First-principles data

elpasolite Rb2NaAlF6 in No. 225, vanadium substituting for aluminum, 1 in 4
functional: DFT (PBEsol)
remark: doubtful: the run may have ended in a false, metastable or unconverged electronic or spin state
substitution energy: 3.1 eV

ScCo2In in P4/mmm, neutral Sc-on-In antisite, 32-atom cell, from the pure elements
functional: BEEF-vdW
remark: doubtful: it includes the strain energy of another functional's geometry
defect formation energy: -0.6 eV

Hg4 Mg6 S2 Se7 Te1 in No. 6
functional: DFT (PBEsol)
energy of formation: -0.8 eV per atom

Hf2 Pt2 Se5 Te3 in No. 6, neutral V_Pt defect (next to 3 Se and 3 Te), 24-atom cell, from the pure elements
functional: HSE06+D3(BJ)
remark: doubtful: it includes the strain energy of another functional's geometry
defect formation energy: 2.7 eV

As3 Ga4 In1 Sb2(11-20) slab in No. 160, 6.3 Å film
functional: r2SCAN meta-GGA
mean distance to the nearest neighbour: 2.522 Å
distance between the film's outermost nuclei: 4.890 Å
shortest distance between two atoms: 2.422 Å

C1 Hf2 N4 Si1 Zr6 in No. 5
functional: DFT (PBEsol)
volume: 15 Å³ per atom

Al1 Cu1 Pt2 in No. 123, Si_Al defect, 1 in 8
functional: HISS
density of states within about 0.4 eV of the Fermi level: 0.171 states/eV per atom

Al2 Cu1 Pd1 in No. 225, Co_Pd defect, 1 in 8
functional: WC
density of states within about 0.4 eV of the Fermi level: 0.239 states/eV per atom

Al5 Ru6 Ta1 in No. 12, Au_Ru defect (next to 7 Al, 6 Ru and 1 Ta), 1 in 18
functional: r2SCAN meta-GGA
lattice constant a: 4.277 Å
lattice constant b: 12.78 Å
lattice constant c: 6.050 Å
mean distance from the doped site to its 14 nearest neighbours: 2.828 Å
change in volume per atom: 0.700 %

Gadox (Gd2O2S), (11-20) face, 7.6 Å film
functional: DFT (PBEsol)
surface energy: 1.2 J/m²

In5 Ir1 in No. 51, neutral V_In defect (site 3 of 4), 24-atom cell
functional: HISS
density of states within about 0.4 eV of the Fermi level: 0.329 states/eV per atom

K1 La1 O6 Ti2 in No. 12, F_O defect (4-fold site), 1 in 18
functional: HSE06 hybrid DFT
calculated widest gap near the Fermi level: 3.428 eV
calculated gap between filled and empty levels: 1.865 eV
net spin moment of the cell: 1 μB
largest spin moment on one atom: 0.629 μB

Hf8 Sn1(100) slab in No. 139, 14.2 Å film
functional: HSE06 hybrid DFT
work function: 3.5 eV

Ti4Ni4Ge3Si in Pm
functional: r²SCAN+rVV10
density of states within about 0.4 eV of the Fermi level: 0.479 states/eV per atom

Sr2CdGe2OS6 in P-421m
functional: HSE06 hybrid DFT
shear modulus (Hill average): 18.29 GPa
Young's modulus (Hill average): 48.01 GPa
elastic constant C11: 72.94 GPa
elastic constant C12: 33.30 GPa
elastic constant C13: 23.74 GPa
elastic constant C33: 76.12 GPa

F6 Ra1 Sn1 in No. 148
functional: r2SCAN meta-GGA
remark: doubtful: it includes the strain energy of another functional's geometry
energy of formation: -3.4 eV per atom

Cd1 Hg1 Se1 Te1 in No. 1
functional: LC-ωPBE
calculated widest gap near the Fermi level: 5.080 eV
calculated gap between filled and empty levels: 5.080 eV

La3Pt2Pd2Ge4 in Immm, neutral Pt-on-Ge antisite (3-fold site), 33-atom cell, from the pure elements
functional: r2SCAN meta-GGA
defect formation energy: 0.1 eV

Ca2 Pt2 Sn1 in No. 12, As_Sn defect, 1 in 6
functional: rev-vdW-DF2
density of states within about 0.4 eV of the Fermi level: 0.441 states/eV per atom

Y7Pt2Se2 in Imm2
functional: HSE06 hybrid DFT
density of states within about 0.4 eV of the Fermi level: 0.585 states/eV per atom

Cu1 Ni5(110) slab in No. 123, 6.9 Å film
functional: r2SCAN meta-GGA
mean distance to the nearest neighbour: 2.405 Å
distance between the film's outermost nuclei: 5.279 Å
shortest distance between two atoms: 2.383 Å

CaCo4As2 in P42/mnm
functional: DFT (PBEsol)
bulk modulus: 165 GPa

F6 K1 Mn1 Rb2 in No. 87, neutral V_F defect (6-fold site), 30-atom cell, from the pure elements
functional: r²SCAN+rVV10
remark: doubtful: it includes the strain energy of another functional's geometry
defect formation energy: 4.7 eV

Tl2HgSiTe4 in I-42m, (001) surface, 7.0 Å film
functional: HISS
remark: doubtful
work function: 5.4 eV

Al1 Ba2 In7 Ir2 in No. 10
functional: HSE06 hybrid DFT
density of states within about 0.4 eV of the Fermi level: 0.270 states/eV per atom
energy of mixing from BaIrIn4 and BaIrAl4 in the Pmma structure: -36.04 meV/atom

Ga2 S1 Si1 in No. 122
functional: r²SCAN+D3(BJ)-ATM
calculated smallest direct gap: 1.938 eV

C1 Mo1 V1 in No. 156
functional: r2SCAN meta-GGA
density of states within about 0.4 eV of the Fermi level: 0.476 states/eV per atom

ordered MoSe0.5Te1.5 in No. 6
functional: SG4
density of states within about 0.2 eV of the Fermi level: 0.317 states/eV per atom

In1 K1 Te2 in No. 140
functional: HSE12
calculated widest gap near the Fermi level: 2.120 eV
calculated gap between filled and empty levels: 2.120 eV

Al1 Cd1 Cu1 Te3 in No. 8, Mn_Cu defect, 1 in 6
functional: HSE06 hybrid DFT
remark: doubtful: it includes the strain energy of another functional's geometry
substitution energy: 0.6 eV

rutile VO2 in No. 136, Fe_V defect, 1 in 8
functional: r2SCAN meta-GGA
density of states within about 0.4 eV of the Fermi level: 0.409 states/eV per atom
net spin moment of the cell: 11 μB
largest spin moment on one atom: 3.931 μB

L12 Pt3Ag in No. 221, Fe_Ag defect, 1 in 8
functional: PET-OMat-S (machine-learned potential)
substitution energy: -1.0 eV